Sc4SiTe3 (P2/c), (011) surface by DFT (r2SCAN) => specific surface energy 0.7 J m-2
Mn6FeCo (P4/mmm), (100) face by DFT (r2SCAN) => specific surface energy 1.9 J m-2
PrCu4Al (Cmmm), (221) face by DFT (r2SCAN) => specific surface energy 1.4 J m-2
L10 FePd (P4/mmm), (100) surface by DFT (r2SCAN) => specific surface energy 1.9 J m-2